DFT results

PET-MAD-S 1.6 (machine-learned potential) gives HfZr2Ag [P4/mmm] (+2% biaxial strain in the (110) plane) a strain energy of 4.226 meV/atom and an average in-plane stress (σxx + σyy)/2 (tensile > 0) of 1.615 GPa.

PET-OMAD-S (machine-learned potential) gives Pd3Zr [Pm-3m] (lattice parameters set to YPd3 values) an isotropic aggregate VP of 4.641 km s⁻¹, an isotropic aggregate VS of 2.567 km s⁻¹ and an elastic-constant Debye temperature TD of 333.3 K.

PET-OMAD-S (machine-learned potential) predicts that MgS2 [R-3m] has a V/N of 20.2 Å3/atom.

PBEsol gives AsCrPt5 [P4/mmm] a heat of formation of -0.21 eV per atom.

rVV10 gives C6H4F4Br2N2 [P-1] (lattice parameters set to C6H4F4I2N2 values) (remark: doubtful) a conduction-band effective mass of 5.92 m0.

r2SCAN+D3(BJ) predicts that In4PbSn3Te4 [Pm] has a heat of formation of -0.25 eV per atom.

vdW-DF3-opt1 gives A15 wolfram a B0 of 315 GPa. Measurements on W (bcc, Im-3m) find a bulk modulus of 323.2 GPa.

mBJ predicts that AgAlLiS4Sc [I-4] has a conduction-band effective mass of 1.28 m0.

PBEsol predicts that Ti5Co4Al [P4/mmm] (-2% biaxial strain in the (110) plane) has an εzz (z normal to the (110) plane) of 2.132 %.

LDA gives C9H7N5 [P-1] (under 4.5 GPa) a conduction-band effective mass of 3.07 m0.

B3PW91 gives NaZnF3 (sodium trifluorozincate) [R3c] a theoretical lowest direct band-gap energy E_dir of 6.372 eV.

QSGW gives Al2Cl2SSe [Pm] (-2.4% [010] uniaxial strain) a theoretical lowest direct band-gap energy E_dir of 6.262 eV and an optical transition energy (median) of 10.27 eV.